crystal & symmetry & case & functional & remark & result \\
\hline
Co2Pd & P-62m & neutral Co vacancy (next to 6 Co and 6 Pd), 36-atom cell & r2SCAN & - & mean outward displacement of first-shell atoms from the defect site -0.023 Å; largest displacement of a host atom 0.037 Å \\
Fe5Al2 & R-3m & (10-11) surface, 10.2 Å film & PBEsol & - & surface energy σ 2.84 J m-2 \\
Pd3HfSc2Ge3 & Amm2 & (010) slab, 11.6 Å film & r2SCAN+D3(BJ) & - & density of states within about 0.2 eV of the Fermi energy 0.442 states/eV per atom \\
AuNi4La2Sb3 & P-4m2 & neutral V(La), 30-atom cell & r2SCAN+rVV10 & - & density of states within about 0.4 eV of the Fermi energy 0.609 states/eV per atom \\
VSn3SSe7 & Cm & sheet, 1 layer & HSE06+D3(BJ) & - & total magnetic moment per atom 0.08 Bohr magnetons per atom \\
Al3Ti & - & thin film exposing the (111) face, about 9 Å thick, with Pt for the outermost Al & PBEsol & - & average nearest-neighbour interatomic distance 2.630 Å; thickness between the outermost atoms 6.929 Å; first-neighbor distance from a substitutional site to the film's host atoms 2.596 Å \\
VSe5 & - & Mo(V) in a sheet, 1 in 6 & PBEsol & doubtful & density of states within about 0.4 eV of the Fermi energy 0.368 states/eV per atom \\
Tl2RbCsI4 & P2/m & neutral V(Rb), 32-atom cell, from the pure elements & HSE06 & doubtful: it includes the strain energy of another functional's geometry & defect formation energy 4.27 eV \\
Au2Y3Ge4 & C2/m & (001) slab, 16.0 Å film & r2SCAN-L & doubtful: it includes the strain energy of another functional's geometry & surface energy σ 0.89 J m-2 \\
Ni5Co & P4/mmm & - & MS-B86bl & - & density of states within about 0.2 eV of the Fermi energy 1.045 states/eV per atom; degree of spin polarisation around EF -70.59 %; largest on-site spin moment 1.847 μB \\
FrGaP & Immm & (100) surface, 3.9 Å film & r2SCAN & - & average nearest-neighbour interatomic distance 2.596 Å; slab thickness between the outermost nuclei 3.308 Å; smallest interatomic separation 2.082 Å \\
Ga3Al3NAs5 & Pm & neutral As vacancy (site 4 of 5), 24-atom cell & optB88-vdW & - & density of states within about 0.4 eV of the Fermi energy 0.111 states/eV per atom \\